First-principles data

crystal & symmetry & method & electron effective mass m* [mₑ] \\
\hline
NaLi3B4O8 & P1 & PBEsol & 0.62 \\